Task: estimate the PBE+D3(BJ) result for a neutral sulfur antisite on the tin site in TiSn2S6 [P-3m1, trigonal] (36-atom cell) (remark: doubtful: the cells may differ in a second way, such as a distortion that only some of them made, so their differences needn't come from the stated change).
Answer: displacement d_max of the most displaced host atom 0.200 Å

Task: estimate the DFT-PBE result for a neutral F interstitial in LuScSi2O7 [C2] (33-atom cell).
Answer: displacement d_max of the most displaced host atom 0.621 Å

Task: estimate the DFT-PBEsol result for the neutral lithium interstitial in Pb2SnTiO6 [P4mm, tetragonal] (30-atom cell).
Answer: displacement d_max of the most displaced host atom 0.568 Å

Q: What does DFT-r2SCAN give for the neutral hydrogen interstitial in LiGaSiO4 [C2/m, monoclinic] (28-atom cell)?
A: The displacement d_max of the most displaced host atom is 0.475 Å.

Q: What does DFT-PBEsol give for a neutral oxygen self-interstitial in ordered Ba0.5Sr0.5TiO3 [Cm, monoclinic] (30-atom cell)?
A: The displacement d_max of the most displaced host atom is 0.938 Å.

Q: What does DFT-r2SCAN give for a neutral H interstitial in Y2TaNbO8 [C2] (24-atom cell)?
A: The displacement d_max of the most displaced host atom is 0.274 Å.

Task: estimate the DFT-PBEsol result for a neutral sulfur self-interstitial in CuGaSTe [R3m, rhombohedral] (28-atom cell).
Answer: displacement d_max of the most displaced host atom 0.968 Å

Q: What does PBE+D3(BJ) give for a neutral tin self-interstitial in NbSnS4 [P2/m, monoclinic] (24-atom cell)?
A: The displacement d_max of the most displaced host atom is 0.578 Å.

Task: estimate the DFT-PBE result for the neutral copper interstitial in ordered Cd0.6Hg0.4S0.8Se0.2 [Cm, monoclinic] (30-atom cell).
Answer: displacement d_max of the most displaced host atom 1.112 Å

Task: estimate the DFT-PBEsol result for a neutral O interstitial in tetragonal BaTiO3 [P4mm] (30-atom cell).
Answer: displacement d_max of the most displaced host atom 0.734 Å

Q: What does rVV10 give for the neutral carbon interstitial in ordered Ta0.5Nb0.5S2 [P-6m2, hexagonal] (24-atom cell)?
A: The displacement d_max of the most displaced host atom is 0.311 Å.

Q: What does DFT-PBE give for a neutral F interstitial in RbBiF6 [R-3] (under +2% of biaxial strain in the (0001) plane, 24-atom cell)?
A: The displacement d_max of the most displaced host atom is 0.812 Å.

Q: What does DFT-PBEsol give for the neutral copper interstitial in ordered Ge2.5Si0.5N4 [I-4, tetragonal] (28-atom cell)?
A: The displacement d_max of the most displaced host atom is 0.547 Å.

Q: What does DFT-PBEsol give for a neutral O interstitial in CSi3 [Pm] (24-atom cell)?
A: The displacement d_max of the most displaced host atom is 0.651 Å.

Task: estimate the DFT-PBEsol result for a neutral Se interstitial in NaH6Al3Se2O14 [R-3m] (26-atom cell).
Answer: displacement d_max of the most displaced host atom 1.379 Å

Q: What does DFT-r2SCAN give for a neutral In interstitial in InAlSb2 [R3m] (28-atom cell)?
A: The displacement d_max of the most displaced host atom is 0.285 Å.

Task: estimate the DFT-PBE result for a neutral B interstitial in FeB-type TiSi [Pnma] (32-atom cell).
Answer: displacement d_max of the most displaced host atom 0.233 Å

Task: estimate the DFT-r2SCAN result for a neutral Li interstitial in wurtzite MgO [P63mc] (48-atom cell).
Answer: displacement d_max of the most displaced host atom 0.216 Å

Q: What does DFT (LDA) give for a neutral Li interstitial in CuGaAl4O8 [F-43m] (28-atom cell)?
A: The displacement d_max of the most displaced host atom is 1.099 Å.

Task: estimate the DFT-PBE result for the neutral hydrogen interstitial in Cu2ScGaO4 [P-3m1, trigonal] (32-atom cell).
Answer: displacement d_max of the most displaced host atom 0.082 Å

Q: What does DFT-PBEsol give for the neutral copper interstitial in alpha-germanium(IV) nitride (28-atom cell)?
A: The displacement d_max of the most displaced host atom is 0.288 Å.

Q: What does DFT-r2SCAN give for a neutral Li vacancy in LiGa [Fd-3m] (32-atom cell) (remark: doubtful)?
A: The displacement d_max of the most displaced host atom is 0.349 Å.

Q: What does DFT-PBEsol give for the neutral copper interstitial in SnSi5Ge5C [Pm, monoclinic] (24-atom cell)?
A: The displacement d_max of the most displaced host atom is 1.479 Å.

Q: What does DFT-PBEsol give for the neutral copper interstitial in ordered Hf0.5Zr0.5O2 [P-4m2, tetragonal] (24-atom cell)?
A: The displacement d_max of the most displaced host atom is 0.205 Å.